DFT results

At the DFT (r2SCAN) level, TiTcSi (No. 189) shows an energy of formation of -0.50 eV per atom.

At the DFT (r2SCAN) level, TlCa2SbTe4 (No. 65) shows a net moment of 0.00 μB per atom.

At the DFT (r2SCAN) level, LaBC5 (No. 20) shows a net moment of 0.00 μB per atom.

According to hybrid DFT (HSE06), Ac4Te5S (No. 11) has a calculated least direct gap of 1.12 eV.